When the (310) facet of Mn2In2Ge (P-3m1) is calculated with r2SCAN, the work function is 4.20 eV. When the (101) facet of anilite (Cu7S4) is calculated with r2SCAN, the work function is 5.20 eV.